DFT results

We ran r2SCAN+D3(BJ) on a neutral N interstitial in ZrTiTe4 (P2/m) (48-atom cell) and found that its density of states within about 0.4 eV of the Fermi energy is 0.311 states/eV per atom.
We ran r²SCAN on a vanadium atom occupying a Nb lattice site in cubic NbRhCu₄ (F4̄3m) (1 out of 4) and found that its density of states within about 0.4 eV of the Fermi energy is 0.434 states/eV per atom.
We ran rev-vdW-DF2 on orthorhombic TaW₃S₆Se₂ (Pmm2) and found that its density of states within about 0.4 eV of the Fermi energy is 0.247 states/eV per atom.
We ran r²SCAN on the neutral point defect v_Ni in tetragonal Pt₃NiAl₄ (P4/mmm) (simulation box of 32 atoms) and found that its density of states within about 0.4 eV of the Fermi energy is 0.365 states/eV per atom.
We ran r2SCAN-L on the neutral point defect v_Ru (next to 9 Al, 4 Ni and 1 Ru) in orthorhombic Ru₃NiAl₆ (Amm2) (simulation box of 30 atoms) and found that its density of states within about 0.4 eV of the Fermi energy is 0.299 states/eV per atom.
When Sc4Mo4Cr15Co (R3m) is calculated with SCAN, the density of states within about 0.4 eV of the Fermi energy is 0.868 states/eV per atom.
When the point defect Re_Sc in B1 scandium monosulfide (1 out of 16) is calculated with TPSS, the density of states within about 0.4 eV of the Fermi energy is 0.503 states/eV per atom.
We ran rVV10 on orthorhombic PuOsB₂ (Pnma) and found that its density of states within about 0.4 eV of the Fermi energy is 1.267 states/eV per atom, its spin polarisation near the Fermi level is 77.66 % and its maximum atom-resolved spin moment is 4.037 μB.
When the neutral point defect Bᵢ in tetragonal IrRh (P4/mmm) (simulation box of 32 atoms) is calculated with GGA-PBEsol, the density of states within about 0.4 eV of the Fermi energy is 1.121 states/eV per atom.
We ran HSE on Ti2VMo5 (I4/mmm) and found that its density of states within about 0.4 eV of the Fermi energy is 0.894 states/eV per atom.
When cubic In₃Au (Fm3̄m) is calculated with WC, the density of states within about 0.4 eV of the Fermi energy is 0.408 states/eV per atom and the highest zone-center phonon frequency of the computed cell is 108.3 cm⁻¹.
When the neutral point defect Auᵢ in trigonal AuCu₅Sn₃Bi₃ (P3m1) (simulation box of 36 atoms) is calculated with r²SCAN, the density of states within about 0.4 eV of the Fermi energy is 0.366 states/eV per atom.